First-principles data

tetragonal CuBi$_2$Sr$_2$O$_6$ (I4/mmm, tetragonal)
functional: r²SCAN, from the optical spectrum
plasma frequency of the conduction electrons: 2.93 eV